Task: estimate the MS0 result for the KNbO3(10-11) surface [R-3] (9.1 Å thick film).
Answer: electron affinity χ 1.65 eV

Task: estimate the MACE-MPA-0 (machine-learned potential) result for the (10-10) surface of YbZnSn [P63mc] (15.9 Å film).
Answer: surface energy 1.09 J m⁻²

Q: What does MACE-MPA-0 (machine-learned potential) give for La2Au4Ag3 [Fmmm]?
A: The bulk elastic modulus is 74 GPa.

Q: What does PBEsol give for neutral V_W in HfWCr4 [F-43m] (24-atom supercell)?
A: The density of states within about 0.4 eV of the Fermi energy is 0.923 states/eV per atom.

Q: What does PBEsol give for Sn_Pt in A15 Cr3Pt (with 12.5% tin)?
A: The density of states within about 0.4 eV of the Fermi energy is 1.257 states/eV per atom.

Task: estimate the r2SCAN result for Zn substituting for Cu in Ba3Cu2Fe2O5Se2 [Fmmm] (1 in 4) (remark: not the ground state).
Answer: substitution energy E_sub -0.51 eV

Q: What does PET-OMAD-S (machine-learned potential) give for a neutral Sc vacancy in ScTaC2 [Pmmn] (32-atom cell, from the pure elements)?
A: The defect formation energy is 7.52 eV.

Q: What does r2SCAN give for the InNiO3(11-20) surface [R3c] (7.8 Å thick film)?
A: The magnetic moment per atom is 0.20 μ_B/atom.

Task: estimate the HSE06 result for Ag_Si in hexagonal CrSi2 (substitution level 1/18) (remark: doubtful: a missing or small moment may come from starting with too little spin, or none).
Answer: substitution energy E_sub 3.74 eV

Task: estimate the r2SCAN result for In substituting for Sn (site 1 of 2) in Si3Ge2Sn [Pmm2] (1 in 4).
Answer: cell length a 3.983 Å, cell parameter along the b axis 3.999 Å, lattice parameter c 17.45 Å, average distance from the impurity site to the 4 nearest atoms 2.595 Å and volume change per atom -0.079 %

Task: estimate the HSE06 result for the MgLaCu2(10-10) surface [P63/mmc] (11.9 Å thick film).
Answer: calculated bandgap 0.00 eV

Task: estimate the PBEsol result for Cu_Ni in CaNiN [P42/mmc] (substitution level 1/8).
Answer: density of states within about 0.4 eV of the Fermi energy 0.476 states/eV per atom, near-E_F spin polarization -4.46 % and largest single-site spin moment (m_max) 0.476 Bohr magnetons

Q: What does BEEF-vdW give for In_Ag (site 3 of 3) in Ba6Ag5Ga [C2/m] (substitution level 1/10)?
A: The density of states within about 0.4 eV of the Fermi energy is 0.786 states/eV per atom.

Q: What does r2SCAN give for Co3GaAl2In [C2/m]?
A: The magnetic moment per atom is 0.17 μ_B/atom.

Q: What does SevenNet-0 (machine-learned potential) give for V12AsP3 [Fm-3]?
A: The bulk elastic modulus is 180 GPa.

Q: What does PBEsol give for InGa3AlSb5 [Cm] (remark: without LO-TO splitting)?
A: The highest Γ-point phonon frequency is 312 cm-1.

Q: What does PBEsol give for RbCaF3 [P4/mbm]?
A: The C33 is 114.3 GPa, the C44 is 22.00 GPa, the ν (Hill average) is 0.274, the longitudinal wave speed c_L in a polycrystal is 4.963 km/s, the polycrystalline transverse sound velocity is 2.771 km/s and the Θ_D (elastic) is 355.0 K.
As measured, RbCaF3 (cubic perovskite, Pm-3m) has a Poisson's ratio of 0.27 (298 K, Hill average of measured single-crystal elastic constants, ultrasonic pulse), a longitudinal speed of sound of 5.028 km/s (298 K, isotropic Hill average of measured single-crystal elastic constants, ultrasonic pulse) and a transverse speed of sound of 2.821 km/s (298 K, isotropic Hill average of measured single-crystal elastic constants, ultrasonic pulse). As measured, RbCaF3 (perovskite (cubic), Pm-3m) has a Debye temperature of 358.7 K (298 K, from elastic constants, from room-temperature elastic constants, Hill average, ultrasonic pulse).

Q: What does PBEsol give for Y3LuCu4C4 [I-42m]?
A: The density of states within about 0.4 eV of the Fermi energy is 0.366 states/eV per atom and the enthalpy of mixing ΔH_mix from the P42/mmc end members YCuC and LuCuC is 0.904 meV per atom.

Q: What does r2SCAN give for the Cs3H2F(1 0 0) surface [I4/mmm] (8.7 Å thick film)?
A: The calculated bandgap is 2.49 eV.

Task: estimate the HSE06 result for neutral V_F in TlNiGaF6 [P312] (27-atom supercell).
Answer: calculated widest DOS gap near the Fermi level E_F 2.175 eV, calculated HOMO-LUMO gap 2.175 eV, total spin magnetic moment of the cell 5 Bohr magnetons and largest single-site spin moment (m_max) 1.803 Bohr magnetons

Task: estimate the HSE06 result for Na_Ca (6-fold site) in Ca2LaRuO6 [Pc] (substitution level 1/8) (remark: not the ground state).
Answer: substitution energy E_sub 4.34 eV

Q: What does EAM (force field) give for Ta6Mo5Co [Immm]?
A: The bulk elastic modulus is 200 GPa.

Task: estimate the PBEsol result for V2Ga3Si [Fdd2] (remark: doubtful: the reference from which the result counts may be unsound).
Answer: enthalpy of mixing ΔH_mix from the Fddd end members VGa2 and VSi2 -9.391 meV per atom

Task: estimate the r2SCAN result for MnPt3Cu [Cmcm] (remark: not the ground state).
Answer: magnetic moment per atom 0.90 μ_B/atom

Q: What does r2SCAN give for Ta9VGe6 [Amm2]?
A: The density of states within about 0.4 eV of the Fermi energy is 0.505 states/eV per atom.

Q: What does r2SCAN+rVV10 give for a sheet of P2WO8 [P-3m1] (1 layer)?
A: The ionization potential is 10.06 eV.

Task: estimate the PET-MAD-S 1.6 (machine-learned potential) result for neutral H_i in Zr2Cu2Ga3 [P21/m] (28 atoms per supercell, pure elements as reference).
Answer: defect formation energy 0.16 eV

Q: What does HSE06 give for Sn substituting for Ga (site 4 of 4) in Ga4Al2P3Sb3 [P3m1] (1 in 12) (remark: doubtful: it includes the strain energy of another functional's geometry)?
A: The substitution energy E_sub is 1.28 eV.

Q: What does HSE06 give for the CoCu5Sn6(11-20) surface [R-3] (7.0 Å thick film)?
A: The density of states within about 0.2 eV of the Fermi energy is 0.431 states/eV per atom.

Task: estimate the AM05 result for ScZrSnC [P-6m2].
Answer: density of states within about 0.4 eV of the Fermi energy 0.360 states/eV per atom

Q: What does r2SCAN give for the Pu2Pt2In(1 0 0) surface [P4/mbm] (3.8 Å thick film) (remark: not the ground state)?
A: The density of states within about 0.2 eV of the Fermi energy is 1.143 states/eV per atom, the near-E_F spin polarization is 64.37 % and the largest single-site spin moment (m_max) is 5.358 Bohr magnetons.

Task: estimate the r2SCAN+D3(BJ) result for neutral Te_Sn in SnTe2 [P-3m1] (27-atom supercell).
Answer: density of states within about 0.4 eV of the Fermi energy 0.486 states/eV per atom